First-principles data

Ir(111), with a quarter layer of O in fcc hollows (2×2), surface Ir atom (bonded to 9 Ir, and to N of the adsorbate; 1.1 Å below the adsorbate-free surface's top heavy atom) beside reacted N2O (split into N2 (on Ir) and O (on Ir)), coverage 0.98 per nm² by r2SCAN ΔSCF on r2SCAN+rVV10 geometries (remark: other products may be lower) => Ir 4f7/2 BE (vs. EF, one-point calibration to experiment) 60.71 eV, XPS chemical shift of Ir 4f7/2 from the substrate component -0.10 eV, Ir 4f7/2 CLS in the initial-state approximation, relative to the substrate peak -0.28 eV, Ir 4f7/2 final-state shift vs. the substrate line 0.18 eV